Task: estimate the HSE06 result for K8CmO6 in No. 148.
Answer: calculated VBM–CBM gap 0.91 eV

Q: What does HSE06 give for C30H30N6O4 in No. 2?
A: The calculated VBM–CBM gap is 0.45 eV.

Task: estimate the r2SCAN result for Sn3Rh2CoMg3 in No. 189.
Answer: Sn 5p electron count per atom (filled states) 3.1 and band center ε_5p − EF of occupied Sn states -3.44 eV

Q: What does r2SCAN give for TiP2O7 in No. 4?
A: The electron effective mass m* is 5.30 mₑ.

Task: estimate the r2SCAN result for Ga2CuIr2CoTi2 in No. 115.
Answer: Vzz(Ti) -0.46 ×10²¹ V/m², asymmetry parameter of the electric field gradient at Ti 0.95, absolute value of the nuclear quadrupole coupling constant of titanium 2.72 MHz, highest NQR transition frequency for Ti 0.526 MHz, Vzz(Co) 0.15 ×10²¹ V/m² and asymmetry parameter of the electric field gradient at Co 0.00

Q: What does r²SCAN+rVV10 give for ScPSe4 in C2/m?
A: The band gap pressure coefficient is -16.6 meV/GPa, the calculated ∂Eg/∂(ln V) is 0.35 eV, the calculated volume deformation potential of the minimum direct band gap is 0.65 eV and the inverse volume compressibility is 21.0 GPa.

Task: estimate the r²SCAN+rVV10 result for ZrTeSeS in No. 11.
Answer: Pugh's ratio B/G 1.65, longitudinal sound velocity 3.56 km s⁻¹, transverse acoustic velocity 2.06 km s⁻¹, average sound velocity 2.29 km s⁻¹, Debye temperature 234 K and amorphous limit of the lattice thermal conductivity 0.51 W/(m·K)

Q: What does r²SCAN+rVV10 shifted to the HSE06 gap give for HgGdCsSe3 in No. 63?
A: The calculated E_onset − Eg is 0.10 eV, the threshold energy for direct absorption of 10 per micrometer is 3.23 eV, the direct absorption coefficient at 589 nm is 0.00 per μm and the η_max of an ideal 0.5 μm thick solar cell (direct transitions only) is 13.5 %.